Computed values

[DFT (PBEsol)] YRu2GeSi [I4mm, no. 107] (remark: doubtful: the average over energy may be far from the value at the Fermi level itself, and can even change the other way): density of states N(E) averaged over approximately EF ± 0.2 eV = 0.540 states/eV per atom